Simulation summary

crystal	case	method	remark	CBM weight on layer 1 from the bottom [%]	CBM weight on layer 2 from the bottom [%]	CBM weight on layer 3 from the bottom [%]	CBM weight on layer 4 from the bottom [%]
GaSe, 4 layers, AbbA CaaC AccA CbbC stacking order	site letters run upward through the stack, cations lowercase and anions uppercase	rev-vdW-DF2 with spin-orbit coupling	not checked against measurements	21	29	29	21